{"formula": "an O vacancy holding one H in amorphous InGaZnO4 (cooled at 3 K/ps)", "xc": "r2SCAN", "remark": "a learned potential made the glass; not checked against measurements; the RPA puts such levels lower in energy; leaves out sites that trap nothing; some of its traps are shallow in r2SCAN, and may ionise in a larger cell", "site-to-site standard deviation of the +1/-1 thermodynamic transition level [eV]": 0.23, "site-to-site standard deviation of the +1/-1 thermodynamic transition level, allowing any energy-lowering hop in each charge state [eV]": 0.18}
{"formula": "N on O's site in amorphous In-Ga-Zn oxide (In:Ga:Zn = 10:1:1)", "xc": "HSE06", "remark": "a learned potential made the glass; not checked against measurements, and a related check on crystals missed", "site-to-site standard deviation of the +1/-1 thermodynamic transition level [eV]": 0.28, "site-to-site standard deviation of the charge transition level ε(+1/-1) relative to the VBM [eV]": 0.28}